Q: What does RPBE give for Zn at the Σ3 (111)[1-10] symmetric tilt grain boundary in fcc Ir (one solute atom per 0.77 nm²) (remark: the same calculation in r2SCAN missed its lab check)?
A: The segregation energy at the most stable site, relative to a substitutional site in bulk Ir (negative = favorable segregation) is -0.19 eV.

Task: estimate the r2SCAN meta-GGA result for Hf on Ti's site in TiSi [Pnma].
Answer: q<sub>Bader</sub>(Hf) 1.34 e, μ(Hf) 0 μB, V<sub>rel</sub> 4.9 Å3, minimum Hf-Si distance 2.61 Å and minimum Hf-Ti distance 3.19 Å